Computed values

[PET-OMat-S (machine-learned potential)] PdSe in Fm-3m (remark: doubtful: it includes the strain energy of another functional's geometry): energy difference ΔE with respect to the R-3m phase = 2.55 meV atom⁻¹
[r²SCAN+SOC] Hf4Mo in Fmmm (remark: doubtful: it includes the strain energy of another functional's geometry): energy difference ΔE with respect to the R-3m phase = 115.1 meV atom⁻¹
[WC] VO in F-43m (remark: not the ground state; doubtful: it includes the strain energy of another functional's geometry): energy difference ΔE with respect to the R-3m phase = 119.0 meV atom⁻¹
[WC] fcc Hf (remark: doubtful: it includes the strain energy of another functional's geometry): energy difference ΔE with respect to the R-3m phase = 35.60 meV atom⁻¹
[rev-vdW-DF2] MgIn2Se4 in P-42m: energy difference ΔE with respect to the R-3m phase = 5.83 meV atom⁻¹
[LDA] MnTe2 in P-3m1 (remark: doubtful: it includes the strain energy of another functional's geometry): energy difference ΔE with respect to the R-3m phase = -7.65 meV atom⁻¹
[RPA@r²SCAN] SeS2 in P-3m1: energy difference ΔE with respect to the R-3m phase = -20.69 meV atom⁻¹
[rMS-RPBEl] ZnSe in Fm-3m (remark: doubtful: it includes the strain energy of another functional's geometry): energy difference ΔE with respect to the R-3m phase = 235.9 meV atom⁻¹
[LDA] MgCdCl2 in P63/mmc (remark: doubtful: it includes the strain energy of another functional's geometry): energy difference ΔE with respect to the R-3m phase = 0.17 meV atom⁻¹
[r2SCAN] Ba2AuN in Cmcm: energy difference ΔE with respect to the R-3m phase = 7.30 meV atom⁻¹
[BLYP] NaBiS2 in R-3m, initially P-3m1 (remark: doubtful: it includes the strain energy of another functional's geometry): energy difference ΔE with respect to the R-3m phase = 0.18 meV atom⁻¹
[LDA] Na2O in P63mc (remark: doubtful: it includes the strain energy of another functional's geometry): energy difference ΔE with respect to the R-3m phase = 4.67 meV atom⁻¹